DFT results

Calculations on a Cl6 Ge1 Sc1 Tl1(11-20) slab (space group P312) (t_film = 13.4 Å) with HSEsol yield a calculated bandgap energy of 4.41 eV.
Calculations on the (110) face of rhodium zinc antimonide RhZnSb (space group F-43m) (t_film = 12.8 Å) with DFT-r2SCAN yield a surface energy per unit area of 1.00 J m⁻².
Calculations on GeTaO3 (space group C2) with DFT-PBEsol yield a mean atomic volume of 15.6 Å³ per atom.
With PET-MAD-S 1.6 (machine-learned potential), we obtain for a neutral silicon vacancy (V_Si) (site 3 of 3) in strontium platinum gallium silicide Sr2Pt3GaSi4 (space group P-4m2) (30 atoms per supercell, pure elements as reference) a formation enthalpy of 1.18 eV.
With MACE-MPA-0 (machine-learned potential), we obtain for Hf3Ir2RhAl3 intermetallic (space group P-62m) a mean atomic volume of 17.0 Å³ per atom.
As measured, undoped PbS (phase not stated) has a band gap of 0.41 eV (bulk crystal). Calculations on an aluminum atom occupying a lead lattice site (Al_Pb) (6-fold site) in lead sulfide PbS (space group P21/m) (site fraction 1/16) with DFT-HSE06 yield a calculated largest gap near EF of 1.367 eV and a calculated gap between the highest occupied and lowest unoccupied levels of 0.000 eV.
With DFT-r2SCAN, we obtain for the (11-20) surface of HfNb2WN4 (space group P-6m2) (7.4 Å film) a calculated bandgap energy of 0.00 eV.
With DFT (LDA), we obtain for a sheet of WReSSe3 (space group Pmn21) (2 layers) (remark: doubtful: the cells may differ in a second way, such as a distortion that only some of them made, so their differences needn't come from the stated change) an average DOS within approximately ±0.2 eV of the Fermi level of 0.453 states/eV per atom.